{"compound": "δ-molybdenum mononitride", "space_group": "P63mc", "system": "(10-10) surface, outermost layer 2 N, subsurface Mo", "method": "DFT (r2SCAN)", "electron work function [eV]": 4.33, "experiment": "MoN (phase not stated): work function 5.33 eV (capacitor top electrode material)"}
{"compound": "Ti2NiP5", "space_group": "Pnma", "system": "(001) surface, outermost layer P, subsurface P and Ti", "method": "DFT (r2SCAN)", "electron work function [eV]": 4.77}
{"compound": "TmNi4Cd", "space_group": "F-43m", "system": "(100) surface, ending in half a plane of Tm over 2 Ni", "method": "DFT (r2SCAN)", "electron work function [eV]": 3.35}
{"compound": "stannite-type Cu2HgSnTe4", "system": "(112) surface, outermost layer 2 Te, subsurface 2 Te and Cu2HgSn", "method": "r²SCAN+rVV10", "electron work function [eV]": 5.63}
{"compound": "orthorhombic TiNiSi", "space_group": "Pnma", "system": "(001) surface, outermost layer Ni, subsurface Si", "method": "DFT (r2SCAN)", "electron work function [eV]": 4.44}
{"compound": "Sc3InS", "space_group": "Pnma", "system": "(001) surface, ending in In over Sc", "method": "DFT (r2SCAN)", "electron work function [eV]": 3.99}
{"compound": "ordered Ba0.5Sr0.5Ni2Ge", "space_group": "P-6m2", "system": "(10-11) surface, outermost layer half a plane of Ni, subsurface Ge", "method": "DFT (r2SCAN)", "electron work function [eV]": 3.98}
{"compound": "CaYPt4Si4", "space_group": "P4mm", "system": "(001) surface, outermost layer half a plane of Ca, subsurface Pt", "method": "DFT (r2SCAN)", "electron work function [eV]": 2.41}
{"compound": "CaBe13", "space_group": "Fm-3c", "system": "(111) surface, outermost layer half a plane of Be, subsurface 3 Be and Be", "method": "DFT (r2SCAN)", "electron work function [eV]": 4.52}
{"compound": "ordered Ba0.5Sr0.5Ag", "space_group": "Amm2", "system": "(011) surface, outermost layer Sr, subsurface Ag", "method": "DFT (r2SCAN)", "electron work function [eV]": 2.44}
{"compound": "Ta3AlC", "space_group": "Cmcm", "system": "(001) surface, ending in Ta over C", "method": "DFT (r2SCAN)", "electron work function [eV]": 4.18}
{"compound": "Tb6CoTe2", "space_group": "Pmc21", "system": "(011) surface, outermost layer Tb, subsurface Tb and 2 Te", "method": "r²SCAN+rVV10", "electron work function [eV]": 3.19}